Simulation summary

* reaction Ru(cyclo[CH2CHCHCHCHCH])(cymene)* → Ru(cymene)* + cyclo[CH2CHCHCHCHCH]* on Ru(0001), cymene: p-cymene: harmonic transition-state theory on optB88-vdW//rev-vdW-DF2 (remark: the same calculation in rev-vdW-DF2 missed its lab check on barriers; an adsorbate's ring lies on the surface, and has nearly left its metal; the barrier may be far too high, as the path may not begin at the reactant's lowest pose; no saddle, as the path falls straight to the products) log10 of the rate constant of the forward reaction in s⁻¹ at 200 °C 3.6, log10 of the rate constant of the forward reaction in s⁻¹ at 300 °C 5.3, log10 of the rate constant of the forward reaction in s⁻¹ at 400 °C 6.5
* the reaction (Cp)* → CHCHCHCHCH* on Ir(100): harmonic transition-state theory on r2SCAN+rVV10//rev-vdW-DF2 (remark: the same calculation in rev-vdW-DF2 missed its lab check on barriers) log10 of the rate constant of the forward reaction in s⁻¹ at 200 °C 3.4, log10 of the rate constant of the forward reaction in s⁻¹ at 300 °C 5.0, log10 of the rate constant of the forward reaction in s⁻¹ at 400 °C 6.2, 300 °C reverse rate constant, log10(k/s⁻¹) 7.4